We ran rev-vdW-DF2 on CHC* on Mo(321) (slab area 1.11 × 10⁻¹⁴ cm² per cell) and found that its work function Φ at 9.0 nm⁻² is 4.04 eV, its layer-averaged Bader charge of the adsorbates at a surface density of 9.0 nm⁻² is -1.13 e, its work function Φ at 10.8 nm⁻² is 3.71 eV and its layer-averaged Bader charge of the adsorbates at a surface density of 10.8 nm⁻² is -0.96 e.
When an adlayer of cod on Rh(111) (1.57 nm² cell, cod: 1,5-cyclooctadiene) is calculated with rev-vdW-DF2 (remark: a forced packing, past saturation), the work function Φ at 3.8 nm⁻² is 4.11 eV, the layer-averaged Bader charge of the adsorbates at a surface density of 3.8 nm⁻² is -0.16 e, the work function Φ at 4.5 nm⁻² is 4.03 eV and the layer-averaged Bader charge of the adsorbates at a surface density of 4.5 nm⁻² is -0.16 e.
We ran rev-vdW-DF2 on an adlayer of NH on the Si-terminated (111) surface of C54 TiSi$_2$ (slab area 1.36 × 10⁻¹⁴ cm² per cell) (remark: the surface itself rearranges) and found that its work function Φ at 2.2 nm⁻² is 4.12 eV, its layer-averaged Bader charge of the adsorbates at a surface density of 2.2 nm⁻² is -1.41 e, its work function Φ at 4.4 nm⁻² is 3.68 eV, its layer-averaged Bader charge of the adsorbates at a surface density of 4.4 nm⁻² is -1.45 e, its work function Φ at 11.0 nm⁻² is 2.84 eV and its layer-averaged Bader charge of the adsorbates at a surface density of 11.0 nm⁻² is -1.48 e.
We ran rev-vdW-DF2 on an adlayer of CH3O on Si-terminated tetragonal MoSi2(112) (1.24 nm² cell) (remark: the surface itself rearranges; may be far too high, as forms that rebuild the surface were set aside) and found that its work function Φ at 10.5 nm⁻² is 2.91 eV, its layer-averaged Bader charge of the adsorbates at a surface density of 10.5 nm⁻² is -0.82 e, its work function Φ at 11.3 nm⁻² is 2.90 eV, its layer-averaged Bader charge of the adsorbates at a surface density of 11.3 nm⁻² is -0.82 e, its work function Φ at 12.9 nm⁻² is 2.50 eV and its layer-averaged Bader charge of the adsorbates at a surface density of 12.9 nm⁻² is -0.82 e.
When a full inhibitor layer of methanesulfonic acid (bound by MeSO3H → CH3SO3* + ½ H2) on clean Ru(0001) surface (in-plane cell area 1.57 nm², areal density of 5.7 molecules/nm²) is calculated with r2SCAN+rVV10, the work function Φ is 2.64 eV.
We ran RPBE on rescaled r2SCAN geometries on a freestanding nanowire (growth direction [100], diameter 0.98 nm) of tantalum monophosphide (I4$_1$md) (16 atoms/cell, cell formula Ta$_8$P$_8$) (remark: this method missed its lab check on elements' work functions) and found that its work function Φ is 4.27 eV.
When CO* on Al-terminated θ-CuAl$_2$(001) (slab area 1.46 × 10⁻¹⁴ cm² per cell) is calculated with rev-vdW-DF2 (remark: the surface itself rearranges), the work function Φ at 5.5 nm⁻² is 4.87 eV, the layer-averaged Bader charge of the adsorbates at a surface density of 5.5 nm⁻² is -2.51 e, the work function Φ at 17.1 nm⁻² is 5.55 eV and the layer-averaged Bader charge of the adsorbates at a surface density of 17.1 nm⁻² is -1.47 e.
When adsorbed layer of H atoms on Si-terminated tetragonal WSi$_2$(112) (slab area 1.24 × 10⁻¹⁴ cm² per cell) is calculated with rev-vdW-DF2 (remark: lies above a mixture of thinner and denser layers in rev-vdW-DF2), the work function Φ at 14.5 nm⁻² is 4.50 eV and the layer-averaged Bader charge of the adsorbates at a surface density of 14.5 nm⁻² is -0.50 e.
We ran r²SCAN on a free-standing 0.62 nm thick (111) film of Cu (Fm-3m) (3 atomic layers, with 9 O atoms/nm² adsorbed in an ordered layer on the top face) (remark: this method missed its lab check on elements' work functions; magnetic here, unlike the bulk, perhaps spuriously) and found that its mean work function φ (upper and lower surfaces) is 5.81 eV.
When a free-standing (100) nanofilm (thickness 0.71 nm) of cobalt disilicide (Fm$\bar{3}$m) (5 atomic planes, Si termination on each side, ordered F adsorption on the top surface at 7.1 atoms nm⁻²) is calculated with RPBE on rescaled r2SCAN geometries (remark: this method missed its lab check on elements' work functions), the mean work function φ (upper and lower surfaces) is 5.30 eV.
We ran PBEsol on rescaled r2SCAN geometries on a free-standing (100) nanofilm (thickness 1.73 nm) of iridium (Fm$\bar{3}$m) (9-layer slab) (remark: this method missed its lab check on elements' work functions) and found that its work function Φ is 5.70 eV.
We ran rev-vdW-DF2//r2SCAN+rVV10 on initially bare NiAl(110), after adsorbing 4.3 I per nm² (0.92 nm² cell) (remark: r2SCAN+rVV10 missed its lab check on level shifts) and found that its work function Φ is 4.21 eV and its Φ(modified) − Φ(unmodified) is -0.68 eV.